Calculated properties

crystal, symmetry, system, method, wavenumber of the lowest-lying q = 0 optical phonon at the HSE06 level (negative for an unstable mode) [cm^-1], maximum HSE06 phonon frequency at Γ (no NAC) [cm^-1], "lowest phonon frequency at cell-doubling wavevectors (HSE06, negative if imaginary) [cm^-1]", "wavenumber of the largest imaginary mode at the HSE06 level (written as negative, 0 if absent) [cm^-1]", highest HSE06 phonon frequency [cm^-1], average phonon frequency (HSE06) [cm^-1]
Ge2VO6, "P42/mnm, No. 136", element: V, harmonic phonons in HSE06 (with PBEsol+U's Born charges), 156, 854, 93, 0, 856, 446